First-principles data

1. diamond(111) with each topmost C atom bonded to one H atom, band of the antisymmetric Hf-Cl stretch of Cl bonded to Hf (2 modes per cell) at the reacting site after the step C-H* + HfCl4 → C-HfCl3* + HCl, 0.9 nm² supercell: PBEsol (remark: not checked against measurements; the product may have lower forms) infrared intensity (per cell, field normal to the surface) 0.2 km/mol
2. N dangling bond (backed by three Ga) near the interface of Al2O3 on GaN(0001), 1.0 Å into the GaN from interface 2, the N face, (000-1), of GaN against Al2O3, total charge +1, reaction: among the atoms of N-H + H on an anion, a step that breaks N-H, O-H, Al-O, Al-O and Al-O and forms N-H, O-Al and O-H: r2SCAN (remark: one path at one site in one model; the reactants have a lower arrangement; not checked against measurements) reaction energy (final less initial state) -0.64 eV